Calculated properties

a mean-field microkinetic model on rev-vdW-DF2 (worse than guessing on published processes) gives the thermal ALD process for NiAl with NiCl2 as the first precursor and Al(C2H5)3 as the second reactant on Al-terminated NiAl(100) (doses: 10 Pa for 2 s then 100 Pa for 10 s, with 5 s purges) (remark: this model missed its lab check; depends on steps whose barriers are unknown; growth may be false or begin too cold, as the functionals may put it too far downhill; growth from the precursor alone may be false; by-products leave only because the model's crowding weakens their binding; unlimited, CVD-like growth from an endless supply of gas, off the film's composition, with solid C favoured; the amount may depend on the film's assumed reach; the co-reactant alone keeps depositing its own metal) a net areal density of Al atoms added per cycle at 300 °C of 15000 atoms/nm², a net areal density of Ni atoms added per cycle at 300 °C of 35 atoms/nm², a net areal density of Al atoms added per cycle at 400 °C of 22000 atoms/nm² and a net areal density of Ni atoms added per cycle at 400 °C of 37 atoms/nm².
a mean-field microkinetic model on r²SCAN+rVV10//rev-vdW-DF2 (worse than guessing on published processes) predicts that thermal ALD of Al3Sc on Al/Sc-terminated Al3Sc(111) from Sc(acac)3, then AlH3(N(CH3)3) (doses: 10 Pa for 2 s then 100 Pa for 10 s, with 5 s purges, acac: acetylacetonate) (remark: this model missed its lab check; the model has no sink for the precursor's carbon, so any that stays limits growth; saturation is unsure, as dense layers rebuild the surface; the cycles deposit an excess of the co-reactant's metal, with solid AlN favoured; the co-reactant alone keeps depositing its own metal; not yet steady) has a net areal density of Al atoms added per cycle at 400 °C of 26000 atoms/nm² and a net areal density of Sc atoms added per cycle at 400 °C of 0.00 atoms/nm².
a mean-field microkinetic model on r²SCAN+rVV10//rev-vdW-DF2 (worse than guessing on published processes) predicts that thermal ALD of CuAl on Al/Cu-terminated η2-CuAl(001) (axes b < c < a) from [CuCl]3, then Al(CH3)3 (doses: 10 Pa for 2 s then 100 Pa for 10 s, with 5 s purges) (remark: this model missed its lab check; growth may be false or begin too cold, as the functionals may put it too far downhill; growth from the precursor alone may be false; saturation is unsure, as dense layers rebuild the surface; self-limited growth, off the film's composition) has a net areal density of Al atoms added per cycle at 100 °C of 0.00 atoms/nm², a net areal density of Cu atoms added per cycle at 100 °C of 11 atoms/nm², a net areal density of Al atoms added per cycle at 200 °C of 0.00 atoms/nm² and a net areal density of Cu atoms added per cycle at 200 °C of 10 atoms/nm².
a mean-field microkinetic model on RPBE//rev-vdW-DF2 (worse than guessing on published processes) gives Ni2Al3 by thermal atomic layer deposition, Ni(EtCp)2, AlH(CH3)2 (AB sequence), on Al-terminated Ni2Al3(10-11) (doses: 10 Pa for 2 s then 100 Pa for 10 s, with 5 s purges) (remark: this model missed its lab check; the model has no sink for the precursor's carbon, so any that stays limits growth; the cycles deposit an excess of the co-reactant's metal; the co-reactant alone keeps depositing its own metal) a net areal density of Al atoms added per cycle at 100 °C of 1300 atoms/nm² and a net areal density of Ni atoms added per cycle at 100 °C of 0.00 atoms/nm².
a mean-field microkinetic model on r²SCAN+rVV10//rev-vdW-DF2 (worse than guessing on published processes) predicts that thermal ALD of CoAl on Al/Co-terminated CoAl(110) from Co(acac)3, then Al(N(CH3)2)3, then H2 (doses: 10 Pa for 2 s then 100 Pa for 10 s then 100 Pa for 10 s, with 5 s purges, acac: acetylacetonate) (remark: this model missed its lab check; the model has no sink for the precursor's carbon, so any that stays limits growth; the slab's lower magnetic state isn't used; no growth of CoAl, with solid Al2O3 favoured; that may be false, as this functional puts deposition too far uphill; not yet steady) has a net areal density of Al atoms added per cycle at 200 °C of 0.0086 atoms/nm².
a mean-field microkinetic model on optB88-vdW//rev-vdW-DF2 (worse than guessing on published processes) predicts that thermal ALD of ZrAl3 on Al-terminated D023-ZrAl3(110) from ZrCpCl3, then AlCl3, then H2 (doses: 10 Pa for 2 s then 100 Pa for 10 s then 100 Pa for 10 s, with 5 s purges) (remark: this model missed its lab check; the model has no sink for the precursor's carbon, so any that stays limits growth; no growth of ZrAl3, with solid ZrC favoured; that may be false, as this functional puts deposition too far uphill) has a net areal density of Al atoms added per cycle at 200 °C of -0.064 atoms/nm² and a net areal density of Zr atoms added per cycle at 200 °C of -0.021 atoms/nm².
a mean-field microkinetic model on RPBE//rev-vdW-DF2 (worse than guessing on published processes) predicts that thermal ALD of CuAl2 on Al/Cu-terminated θ-CuAl2(101) from Cu(hfac)(cod), then Al(CH3)3 (doses: 10 Pa for 2 s then 100 Pa for 10 s, with 5 s purges, cod: 1,5-cyclooctadiene, hfac: hexafluoroacetylacetonate) (remark: this model missed its lab check; the precursor already loosens a ligand as it lands; the model has no sink for the precursor's carbon, so any that stays limits growth; saturation is unsure, as dense layers rebuild the surface; the cycles deposit an excess of the co-reactant's metal, with solid Al2O3 favoured; the co-reactant alone keeps depositing its own metal) has a net areal density of Al atoms added per cycle at 400 °C of 28 atoms/nm² and a net areal density of Cu atoms added per cycle at 400 °C of 0.028 atoms/nm².
a mean-field microkinetic model on optB88-vdW//rev-vdW-DF2 (worse than guessing on published processes) predicts that thermal ALD of TiAl on Al-terminated γ-TiAl(110) from Ti(C6H6)2, then Al(CH3)3 (doses: 10 Pa for 2 s then 100 Pa for 10 s, with 5 s purges) (remark: this model missed its lab check; the model has no sink for the precursor's carbon, so any that stays limits growth; saturation is unsure, as dense layers rebuild the surface; no growth of TiAl, with solid TiC favoured; that may be false, as this functional puts deposition too far uphill; not yet steady; the lack of growth may be false, as a ligand can't leave in the model) has a net areal density of Al atoms added per cycle at 200 °C of -0.021 atoms/nm² and a net areal density of Ti atoms added per cycle at 200 °C of 0.00 atoms/nm².
a mean-field microkinetic model on optB88-vdW//rev-vdW-DF2 (worse than guessing on published processes) gives thermal ALD of RuAl on Al/Ru-terminated RuAl(110) from RuCp2, then Al(C2H5)3 (doses: 10 Pa for 2 s then 100 Pa for 10 s, with 5 s purges) (remark: this model missed its lab check; the model has no sink for the precursor's carbon, so any that stays limits growth; no growth of RuAl, with solid C favoured; that may be false, as this functional puts deposition too far uphill) a net areal density of Al atoms added per cycle at 400 °C of 0.00 atoms/nm² and a net areal density of Ru atoms added per cycle at 400 °C of 0.00 atoms/nm².
a mean-field microkinetic model on rev-vdW-DF2 (worse than guessing on published processes) predicts that thermal ALD of RhAl on Al/Rh-terminated RhAl(110) from Rh(Me-amd)(CO)2, then AlI3, then H2 (doses: 10 Pa for 2 s then 100 Pa for 10 s then 100 Pa for 10 s, with 5 s purges, Me-amd: N,N'-dimethylacetamidinate) (remark: this model missed its lab check; growth from the precursor alone may be false; the precursor already loosens a ligand as it lands; the model has no sink for the precursor's carbon, so any that stays limits growth; by-products leave only because the model's crowding weakens their binding; unlimited, CVD-like growth from an endless supply of gas, off the film's composition, with solid AlN favoured) has a net areal density of Al atoms added per cycle at 200 °C of 21 atoms/nm² and a net areal density of Rh atoms added per cycle at 200 °C of 580 atoms/nm².